Simulation summary

Calculations on subsurface interstitial Cl under the Cu(100) surface (1.7 Cl atoms/nm², most stable site 2.15 to 4.3 Å deep) with rev-vdW-DF2 (remark: metastable, as a structure with a displaced host atom lies over 1 eV lower) yield a vibrational wavenumber of Cl in the frozen host (lowest of its three modes) of 257 cm^-1, a second lowest of the three Cl normal-mode frequencies in a rigid host of 259 cm^-1 and a wavenumber ν̃ of the highest of three localised chlorine vibrations in a static lattice of 310 cm^-1.